First-principles data

We ran PBEsol on tetragonal MoWO6 (space group No. 99) and found that its formation enthalpy is -2.1 eV per atom.